DFT results

1. Bi4ScMg2Ba2 (C2/m): r2SCAN heat of formation -0.84 eV/atom
2. ordered Zn0.5Cd0.5S0.25Se0.25Te0.5 (P-4): PBEsol heat of formation -0.50 eV/atom
3. Cd2K2F2Br3Cl (Pm): r2SCAN heat of formation -1.95 eV/atom
4. Ca4H3F5 (P-43m): TM heat of formation -2.75 eV/atom
5. ilmenite CdSnO3 (R-3): r2SCAN heat of formation -1.67 eV/atom
6. Sc2PtNiZn4 (Amm2): HSE06 heat of formation -0.57 eV/atom
7. ordered Ba0.5Ca0.5Cu4P2 (C2/m): PET-OMat-S (machine-learned potential) heat of formation -0.39 eV/atom
8. AgIn2PSe2 (I-4m2): PBEsol heat of formation -0.31 eV/atom
9. LiRbH2Br3Cl (P1): PBEsol heat of formation -1.14 eV/atom
10. Ba4ZnHgAsP3 (P1): SevenNet-0 (machine-learned potential) heat of formation -0.90 eV/atom
11. WMoNbSe6 (Cm): r²SCAN+D3(BJ) heat of formation -0.78 eV/atom
12. CdPbSTe (R3m): PET-OMat-S (machine-learned potential) heat of formation -0.40 eV/atom
13. TaCrC2 (P4/mmm): LDA (remark: doubtful: it includes the strain energy of another functional's geometry) heat of formation -0.14 eV/atom
14. Ag2PtRh2Pd (C2/m): r²SCAN+rVV10 heat of formation 0.10 eV/atom
15. Ta4NbV2 (P21/m): PET-OMat-S (machine-learned potential) heat of formation 0.04 eV/atom
16. Zn4Cu2La (I4/mmm): HSE06 (remark: doubtful: it includes the strain energy of another functional's geometry) heat of formation -0.22 eV/atom
17. CuAu2 (I4/mmm): AM05 (remark: doubtful: it includes the strain energy of another functional's geometry) heat of formation -0.03 eV/atom
18. CuCo3La2As4 (P-4m2): r2SCAN heat of formation -0.78 eV/atom
19. Al4Au3Rh3Fe2 (I4/mmm): r2SCAN (remark: doubtful: it includes the strain energy of another functional's geometry) heat of formation -0.46 eV/atom
20. Nb3WMo4 (P4/mmm): PBEsol heat of formation -0.11 eV/atom
21. Hf2Nb2TiC5 (R-3m): PBEsol heat of formation -0.85 eV/atom
22. AlSc4As3Se3 (Pmm2): r2SCAN heat of formation -1.23 eV/atom
23. WHfTiS6 (P312): LDA (remark: doubtful) heat of formation -1.13 eV/atom
24. Tl2HgSe2 (Pbam): r2SCAN heat of formation -0.36 eV/atom
25. RuBa2O2Se2 (C2/m): r²SCAN+rVV10 (remark: doubtful: it includes the strain energy of another functional's geometry) heat of formation -1.93 eV/atom
26. ScAuAg (P4/mmm): SCAN+rVV10 (remark: doubtful: it includes the strain energy of another functional's geometry) heat of formation -0.73 eV/atom
27. Cd3PbS4 (Cm): r2SCAN heat of formation -0.72 eV/atom
28. HfTi3Zr4O4 (P3m1): MACE-MPA-0 (machine-learned potential) heat of formation -1.79 eV/atom
29. Nb2MoNi (P4/mmm): r2SCAN heat of formation -0.09 eV/atom
30. β1-Ni3Si: SCAN+rVV10 (remark: doubtful: it includes the strain energy of another functional's geometry) heat of formation -0.48 eV/atom [experiment: formation enthalpy = -35.5 kcal/mol (β', cubic)]
31. ordered Zn0.8Hg0.2Se0.2Te0.8 (P1): MS1 (remark: doubtful: it includes the strain energy of another functional's geometry) heat of formation -0.43 eV/atom
32. AgRuF6 (P-31c): HSE06 heat of formation -1.76 eV/atom